{"compound": "hcp Ni", "space_group": "#194", "system": "Sn substitutional, 1 in 36", "method": "DFT-r2SCAN", "substitution energy [eV]": 0.16}
{"compound": "monoclinic Hf3 S8 Sr2", "space_group": "#12", "system": "O-on-S substitution (site 2 of 3), 1 in 16", "method": "M05-2X", "calculated largest Eg near the Fermi energy [eV]": 5.078, "calculated energy of the lowest unoccupied state relative to the highest occupied state [eV]": 5.078}
{"compound": "delafossite AgAlO2", "space_group": "R-3m", "system": "(10-10) surface, 4.2 Å film", "method": "r2SCAN+rVV10", "work function φ [eV]": 5.58}
{"compound": "CuBiO3", "system": "(001) film, about 13 Å thick (on the ordered crystal's own axes)", "method": "DFT-HSE06", "calculated band gap Eg [eV]": 1.79}
{"compound": "rhombohedral B1 La2 Pd6", "space_group": "#166", "system": "(0001) surface plane, 10.3 Å film", "method": "HSEsol", "remark": "doubtful", "work function φ [eV]": 3.96}
{"compound": "orthorhombic Al1 Ir1 La1", "space_group": "#62", "method": "DFT-r2SCAN", "near-Fermi-level density of states (DOS, window half-width ≈ 0.4 eV) [states/eV per atom]": 0.569}
{"compound": "cubic Cu1 Ga1 Hf1 Pd1", "space_group": "#216", "system": "(110) surface plane, 6.6 Å film", "method": "DFT-r2SCAN", "surface energy σ [J m-2]": 1.68}
{"compound": "Nb4AlSnC2", "space_group": "P-6m2", "system": "B substituting for C, 1 in 8", "method": "DFT-r2SCAN", "substitution energy [eV]": 0.19}